DFT results

Ba2Ti2O5 (P4/mmm) was studied in r2SCAN+U, where its largest on-site spin moment (sphere-integrated) equals 0.38 Bohr magnetons. CaAg2Au4Ge (R-3m) was studied in r²SCAN, where its Ge 4p orbital occupancy per atom equals 3.0 and its occupied Ge 4p band centre relative to E_F equals -4.17 eV. Within r²SCAN, La2IrZnIn (P21/m) is found to have a L* of 78, a CIE 1976 a* coordinate of 1, a b* of 3 and a C* of 3. C9H8N2O2S (P21) was studied in r2SCAN+rVV10 shifted to the HSE06 gap, where its energy at which direct absorption first reaches 1 per micrometre equals 4.59 eV, its calculated energy difference ΔE (absorption onset minus band gap) equals 0.06 eV, its energy at which direct absorption first reaches 10 per micrometre equals 4.67 eV, its 589 nm absorption coefficient due to k-conserving transitions equals 0.00 per μm and its η_max of an ideal 0.5 μm thick solar cell (direct transitions only) equals 0.0 %.